Simulation summary

When Fe13O15 in P-1 is calculated with HSE, the sizes of the largest moments within atomic spheres (Fe) is 4.00 μB and the sizes of the largest moments within atomic spheres (O) is 0.15 μB.

We ran r2SCAN+rVV10 on Mg4TeSe2S in P-4m2 and found that its electron density of states mass is 0.24 m_e, its effective density of conduction states at 300 K is 2.9e+18 per cm³, its distance to the next conduction band is 0.46 eV, its hole mass is 0.74 m_e, its hole density of states mass is 3.9 m_e and its effective density of valence states at 300 K is 1.9e+20 per cm³.

We ran r2SCAN+U+rVV10 on Ti7Br16 in P21/c and found that its bulk over shear modulus is 1.66, its longitudinal sound speed is 2.93 km/s, its transverse sound speed is 1.69 km/s, its mean sound speed is 1.88 km/s, its Debye temperature is 186 K and its minimum lattice thermal conductivity is 0.39 W/(m K).

When TiMnNa2F8 in Cmmm is calculated with r2SCAN+U, the field gradient Vzz (Na) is 0.66 ×10²¹ V/m², the field gradient's asymmetry (Na) is 0.31, the quadrupole coupling size (Na) is 1.66 MHz, the highest NQR line (Na) is 0.843 MHz, the field gradient Vzz (Mn) is -12.8 ×10²¹ V/m² and the field gradient's asymmetry (Mn) is 0.43.

We ran r²SCAN on Ca5Si4 in C2/m and found that its shear modulus is 34.6 GPa, its Young's modulus is 83.8 GPa, its Poisson ratio is 0.21, its density is 2.31 g/cm³, its hydrostatic bulk modulus is 46.7 GPa and its universal anisotropy index is 0.90.

We ran r²SCAN on In4Rh2LaSr in Amm2 and found that its mean Bader basin volume (Sr) is 18.8 Å³, its mean Bader basin volume (La) is 23.6 Å³, its mean Bader basin volume (Rh) is 23.7 Å³ and its mean Bader basin volume (In) is 24.5 Å³.

When Li3CrO4 in P212121 is calculated with r2SCAN+U, the electrons per atom (filled shells, Cr 3d) is 3.9, the band centre from the valence band top (filled shells, Cr 3d) is -5.01 eV, the electrons per atom (filled shells, O 2p) is 5.0 and the band centre from the valence band top (filled shells, O 2p) is -3.98 eV.

When Cu2RbBr3 in Cmcm is calculated with r2SCAN+rVV10 shifted to the HSE06 gap, the refractive index at 589 nm (along a) is 1.94, the refractive index at 589 nm (along b) is 1.93 and the refractive index at 589 nm (along c) is 1.93.

We ran r2SCAN+U on KMnPO4 in P-1 and found that its energy of formation is -2.5 eV per atom.

We ran r²SCAN on AuPtPd2Ba6 in R3 and found that its nearest neighbours (Ba–Pt) is 3.14 Å, its nearest neighbours (Ba–Pd) is 3.20 Å and its nearest neighbours (Ba–Au) is 3.31 Å.

We ran r²SCAN on Ba3ZnOs2O9 in P63/mmc and found that its volume is 14 Å³ per atom.

When SrCaSnP2O8 in P21/m is calculated with r²SCAN, the mean Bader basin volume (Sr) is 16.8 Å³, the mean Bader basin volume (Ca) is 12.9 Å³, the mean Bader basin volume (Sn) is 27.6 Å³, the mean Bader basin volume (P) is 2.7 Å³ and the mean Bader basin volume (O) is 15.6 Å³.

We ran r2SCAN+rVV10 on RbH2ICl8 in P-1 and found that its field gradient Vzz (Rb) is -4.57 ×10²¹ V/m², its field gradient's asymmetry (Rb) is 0.84, its quadrupole coupling size (Rb) is 14.8 MHz, its highest NQR line (Rb) is 8.20 MHz, its field gradient Vzz (H) is 2.23 ×10²¹ V/m² and its field gradient's asymmetry (H) is 0.01.

We ran HSE on HoPm3Tl4S8 in R-3m (remark: 4f levels left out) and found that its calculated band gap is 2.1 eV.

We ran r2SCAN shifted to the HSE06 gap on PdCs2F6 in Fm-3m and found that its refractive index at long wavelengths is 1.58, its electronic permittivity is 2.51, its refractive index at 589 nm is 1.60, its Abbe number is 40, its onset of direct absorption at 1 per μm is 6.09 eV and its calculated onset above band gap is 1.53 eV.

We ran r2SCAN+U on PuK2RbF6 in P21/c and found that its mean Bader basin volume (Rb) is 27.1 Å³, its mean Bader basin volume (K) is 20.4 Å³, its mean Bader basin volume (Pu) is 19.5 Å³ and its mean Bader basin volume (F) is 18.8 Å³.

We ran r²SCAN on Eu3LaSi4 in Pmm2 and found that its electrons per atom (filled shells, Eu 4f) is 6.8, its band centre from the Fermi level (filled shells, Eu 4f) is -0.40 eV, its electrons per atom (filled shells, Si 3p) is 2.8 and its band centre from the Fermi level (filled shells, Si 3p) is -2.61 eV.

We ran r²SCAN on Mg3Li2Cl8 in C2/m and found that its mean Bader charge (Li) is 0.92 e, its mean Bader charge (Mg) is 1.74 e and its mean Bader charge (Cl) is -0.88 e.

When KSi in I41/acd is calculated with r²SCAN, the gap slope with pressure is 84.4 meV/GPa, the calculated gap slope with log volume is -1.59 eV, the calculated least direct gap slope with log volume is -1.76 eV and the hydrostatic bulk modulus is 18.8 GPa.

When YB2C in Pbam is calculated with r²SCAN, the field gradient Vzz (Y) is 2.93 ×10²¹ V/m², the field gradient's asymmetry (Y) is 0.76, the field gradient Vzz (C) is 0.94 ×10²¹ V/m² and the field gradient's asymmetry (C) is 0.40.

We ran HSE on Mn2LaSiN in Cmcm and found that its calculated band gap is 0.1 eV.

When InMnNb6 in Pm-3 is calculated with r²SCAN, the net moment is 0.1 μB per atom.

We ran r²SCAN on Pb3InY2 in Cmmm and found that its mean Bader basin volume (Y) is 18.2 Å³, its mean Bader basin volume (In) is 27.7 Å³ and its mean Bader basin volume (Pb) is 33.7 Å³.

We ran r²SCAN on Ni3Y2Si5 in Ibam and found that its reflectance (450 nm) is 48 %, its reflectance (550 nm) is 48 %, its reflectance (633 nm) is 49 % and its reflectance (650 nm) is 49 %.

We ran r2SCAN+rVV10 on C13H15ClN2O6 in P21 and found that its mean electron mass is 4.40 electron masses.

We ran HSE on IrCa2O4 in P-62m and found that its calculated band gap is 1.4 eV.

We ran r2SCAN+SOC on SnSr2BaS4 in Imma and found that its valence spin splitting is 0.00 meV, its valence spin splitting coefficient α is 0.00 eV Å, its conduction spin splitting is 0.00 meV and its conduction spin splitting coefficient α is 0.00 eV Å.

We ran r2SCAN+rVV10 on PtBaAs2 in Cm and found that its permittivity at 633 nm (ε1) is 7.3 and its permittivity at 633 nm (ε2) is 16.

When ThLiRbTe3 in Cmcm is calculated with r2SCAN+rVV10, the elastic constant (C44) is 6.6 GPa, the elastic constant (C55) is 19.1 GPa and the elastic constant (C66) is 16.2 GPa.

When NpCoCd2O6 in P21/c is calculated with r2SCAN+U, the electron density of states mass is 5.2 m_e, the effective density of conduction states at 300 K is 3e+20 per cm³, the distance to the next conduction band of its spin is 0.00 eV, the distance to the conduction bottom of the other spin is 0.17 eV, the hole mass is 2.7 m_e and the hole density of states mass is 1.6 m_e.

We ran r²SCAN on Ca4AgAl3 in Pmm2 and found that its nearest neighbours (Ag–Al) is 2.66 Å, its nearest neighbours (Al–Al) is 2.72 Å, its nearest neighbours (Ca–Ag) is 3.18 Å and its nearest neighbours (Ca–Al) is 3.21 Å.

We ran r2SCAN+rVV10 on C4H8ClN5 in P-1 and found that its energy above hull is 69 meV/atom, its cohesive energy is 4.45 eV/atom and its density is 1.59 g/cm³.